With DFT-r2SCAN, we obtain for Cr-doped monoclinic ZrO₂ (P21/c) with Cr on 18.8% of cation sites and charge-compensating vacancies on 4.69% of O sites (stress-free, one quasi-random Zr26Cr6O61 cell) (remark: not checked against measurements) an average high-frequency dielectric constant ε∞ of 4.97.

Calculations on Ca-Nb co-doped m-Hf₀.₅Zr₀.₅O₂ (P21/c), 6.25 cat% Ca and 12.5 cat% Nb (stress-free, one quasi-random Hf13Zr13Nb4Ca2O64 cell) with DFT-HSE06 (remark: not checked against measurements) yield an average high-frequency dielectric constant ε∞ of 4.48.

Calculations on P42/nmc-phase ZrO₂ whose cation sites are 12.5% La and whose O sites are 3.12% vacant, the vacancies compensating the dopant (clamped to the polar phase's (111) plane at -2% biaxial strain, in its own lowest orientation, one quasi-random Zr28La4O62 cell) with DFT-PBEsol (remark: not checked against measurements; the tetragonal cell is distorted, and is tetragonal only on average) yield an average high-frequency dielectric constant ε∞ of 5.44.

Calculations on La,Ti-codoped t-ZrO₂ (P42/nmc) with 12.5% La and 6.25% Ti on the cation sublattice and 3.12% of O sites vacant for charge compensation (stress-free, one quasi-random Zr26La4Ti2O62 cell) with DFT-HSE06 (remark: not checked against measurements; the tetragonal cell is distorted, and is tetragonal only on average) yield an average high-frequency dielectric constant ε∞ of 4.65.

Calculations on monoclinic (P21/c) ZrO2 with Sc on 3.12% of the cation sites and F on 1.56% of the anion sites (stress-free, one quasi-random Zr31ScO63F cell) with r2SCAN+rVV10 (remark: not checked against measurements) yield an average high-frequency dielectric constant ε∞ of 4.85.

Calculations on Ga,Sc-codoped t-ZrO₂ (P42/nmc) with 6.25% Ga and 6.25% Sc on the cation sublattice and 3.12% of O sites vacant for charge compensation (stress-free, one quasi-random Zr28Ga2Sc2O62 cell) with r2SCAN+rVV10 (remark: not checked against measurements) yield an average high-frequency dielectric constant ε∞ of 5.01.

Calculations on the polar Pca2₁ phase of Hf₀.₅Zr₀.₅O₂ with 6.25 cat.% Ca and compensating vacancies on 3.12% of O sites (stress-free, one quasi-random Hf15Zr15Ca2O62 cell) with DFT-r2SCAN (remark: not checked against measurements) yield an average high-frequency dielectric constant ε∞ of 4.73.

Calculations on Sc/Ta co-substituted Pca2₁ ZrO₂ (Sc on 3.12% of cation sites, Ta on 3.12% of cation sites) (stress-free, one quasi-random Zr30ScTaO64 cell) with DFT (LDA) (remark: not checked against measurements) yield an average high-frequency dielectric constant ε∞ of 5.52.

With DFT-PBEsol, we obtain for P42/nmc-phase ZrO₂ whose cation sites are 3.12% Co and whose O sites are 1.56% vacant, the vacancies compensating the dopant (stress-free, one quasi-random Zr31CoO63 cell) (remark: not checked against measurements) an average high-frequency dielectric constant ε∞ of 5.59.

Calculations on P42/nmc-phase Hf₀.₅Zr₀.₅O₂ whose cation sites are 3.12% Ba and whose O sites are 1.56% vacant, the vacancies compensating the dopant (clamped to the polar phase's (111) plane at -2% biaxial strain, in its own lowest orientation, one quasi-random Zr16Hf15BaO63 cell) with r2SCAN+rVV10 (remark: not checked against measurements; the tetragonal cell is distorted, and is tetragonal only on average) yield an average high-frequency dielectric constant ε∞ of 4.84.

Calculations on Gd–Sc co-doped polar o-phase HfO₂ (Pca2_1) with Gd on 3.12% and Sc on 3.12% of cation sites, compensated by vacancies on 1.56% of O sites (stress-free, one quasi-random Hf30GdScO63 cell) with DFT (LDA) (remark: not checked against measurements) yield an average high-frequency dielectric constant ε∞ of 5.11.

With DFT (LDA), we obtain for o-HfO₂ (Pca21) with 12.5 cation % Al filled layer by layer into adjacent cation planes stacked along [001] and compensating vacancies at 3.12% of the O positions (stress-free, Hf28Al4O62 cell) (remark: not checked against measurements) an average high-frequency dielectric constant ε∞ of 4.91.

With DFT-r2SCAN, we obtain for P42/nmc-phase Hf₀.₅Zr₀.₅O₂ whose cation sites are 6.25% Sc and whose O sites are 1.56% vacant, the vacancies compensating the dopant (clamped to the polar phase's (111) plane at -2% biaxial strain, in its own lowest orientation, one quasi-random Hf15Zr15Sc2O63 cell) (remark: not checked against measurements; the tetragonal cell is distorted, and is tetragonal only on average) an average high-frequency dielectric constant ε∞ of 4.77.

Calculations on m-Hf₀.₅Zr₀.₅O₂ (space group P21/c) with substitutional Y at 6.25% and Ga at 6.25% of cation sites plus charge-compensating vacancies at 3.12% of O sites (stress-free, one quasi-random Hf14Zr14Y2Ga2O62 cell) with DFT-r2SCAN (remark: not checked against measurements) yield an average high-frequency dielectric constant ε∞ of 4.56.

With DFT-HSE06, we obtain for monoclinic (P21/c) ZrO2 with Co on 6.25% of the cation sites and compensating vacancies on 3.12% of the O sites (stress-free, one quasi-random Zr30Co2O62 cell) (remark: not checked against measurements) an average high-frequency dielectric constant ε∞ of 4.44.

With DFT (LDA), we obtain for P42/nmc-phase Hf₀.₅Zr₀.₅O₂ whose cation sites are 12.5% Sm and whose O sites are 3.12% vacant, the vacancies compensating the dopant (stress-free, one quasi-random Hf14Zr14Sm4O62 cell) (remark: not checked against measurements; the tetragonal cell is distorted, and is tetragonal only on average; nearer to cubic than to tetragonal) an average high-frequency dielectric constant ε∞ of 5.27.

With DFT-PBEsol, we obtain for ZrO₂:Ge (9.38 cat%) in the monoclinic P21/c phase (stress-free, one quasi-random Zr29Ge3O64 cell) (remark: not checked against measurements) an average high-frequency dielectric constant ε∞ of 5.23.

With DFT-PBEsol, we obtain for P42/nmc-phase ZrO₂ whose cation sites are 6.25% Gd and whose O sites are 1.56% vacant, the vacancies compensating the dopant (clamped to the polar phase's (001) plane at +2% biaxial strain, in its own lowest orientation, one quasi-random Zr30Gd2O63 cell) (remark: not checked against measurements; the tetragonal cell is distorted, and is tetragonal only on average) an average high-frequency dielectric constant ε∞ of 5.27.

Calculations on (Sc, P)-codoped t-HfO₂ (P42/nmc) with dopants on 9.38% and 9.38% of cation sites, respectively (stress-free, one quasi-random Hf26Sc3P3O64 cell) with r2SCAN+rVV10 (remark: not checked against measurements; the tetragonal cell is distorted, and is tetragonal only on average; the cell is held, and may deform if free) yield an average high-frequency dielectric constant ε∞ of 4.53.

With DFT-r2SCAN, we obtain for the polar Pca2₁ phase of Hf₀.₅Zr₀.₅O₂ with 3.12 cat.% Zn and compensating vacancies on 1.56% of O sites (stress-free, one quasi-random Zr16Hf15ZnO63 cell) (remark: not checked against measurements) an average high-frequency dielectric constant ε∞ of 4.83.

Calculations on polar orthorhombic (Pca21) Hf0.5Zr0.5O2 with Ca on 3.12% of the cation sites and compensating vacancies on 1.56% of the O sites (stress-free, one quasi-random Zr16Hf15CaO63 cell) with DFT-PBEsol (remark: not checked against measurements) yield an average high-frequency dielectric constant ε∞ of 5.26.

With DFT (LDA), we obtain for P42/nmc-phase Hf₀.₅Zr₀.₅O₂ whose cation sites are 12.5% Cr and whose O sites are 3.12% vacant, the vacancies compensating the dopant (stress-free, one quasi-random Hf14Zr14Cr4O62 cell) (remark: not checked against measurements; the tetragonal cell is distorted, and is tetragonal only on average) an average high-frequency dielectric constant ε∞ of 5.68.

With DFT-PBEsol, we obtain for tetragonal (P42/nmc) ZrO2 with Si on 12.5% of the cation sites (stress-free, one quasi-random Zr28Si4O64 cell) (remark: not checked against measurements; the tetragonal cell is distorted, and is tetragonal only on average) an average high-frequency dielectric constant ε∞ of 5.26.

Calculations on the polar Pca2₁ phase of Hf₀.₅Zr₀.₅O₂ with 18.8 cat.% Yb and compensating vacancies on 4.69% of O sites (stress-free, one quasi-random Hf13Zr13Yb6O61 cell) with r2SCAN+rVV10 (remark: not checked against measurements; the polar phase is strongly distorted) yield an average high-frequency dielectric constant ε∞ of 4.67.